First-principles data

crystal & symmetry & system & method & volume that one added S atom takes up [Å³] & change of the cell's net moment with one S atom added [μB] \\
\hline
hexagonal Hf2AuN & P63/mmc & S in an interstitial position & r2SCAN & 13.2 & 0.00 \\